| compound | system | theory | remark | result |
|---|---|---|---|---|
| adsorbed Si3H8 → adsorbed SiH3SiHSiH3 + adsorbed H on Co/Si-terminated CoSi(100) bearing 1.3 iPr-amd ligands per nm² | 1.56 nm² cell, iPr-amd: N,N'-diisopropylacetamidinate | harmonic transition-state theory on r²SCAN+rVV10//rev-vdW-DF2 | the same calculation in rev-vdW-DF2 missed its lab check on clean surfaces' barriers; the slab's lower magnetic state isn't used | log10 k_b (s⁻¹ per site, unit coverages) at 300 °C 12.7; log10 of the reactive uptake coefficient at 300 °C, excluding site blocking by the layer 0.0 |
| the reaction Ir(CH2CHCHCH2)(Cp)* → Ir(cyclo[CCHCHCHCH])(CH2CHCHCH2)* + H* on Ir(111) | - | harmonic transition-state theory on optB88-vdW//rev-vdW-DF2 | the same calculation in rev-vdW-DF2 missed its lab check on barriers; an adsorbate's ring lies on the surface, and has nearly left its metal | log10 k_b (s⁻¹ per site, unit coverages) at 300 °C -15.8 |